DFT results

a-InGaZnO4 at a low density of 4.75 g/cm³, H atom (neighbours Ga at 1.56 Å (which has 3 O), Ga at 2.00 Å (4 O); nearest O at 2.25 and 2.50 Å) at interstitial H (charge -1; as H on metal; nearest metals Ga at 1.6 Å, Ga at 2.0 Å, Ga at 2.8 Å, Zn at 3.3 Å and In at 3.4 Å) | r²SCAN (remark: such values missed their lab check, which had only other elements; a learned potential made the glass; usually not the lowest form at this charge) | C_Q(²H) 0.092 MHz | η (EFG) 0.03